Computed values

Within PBE, AgBiI4 (silver bismuth tetraiodide) [Imma] is found to have an electron band mass of 0.41 m0.
δ-MgB2H8 (+1% biaxial strain in the (100) plane, other dimensions held) was studied in r2SCAN, where its electron band mass equals 0.61 m0.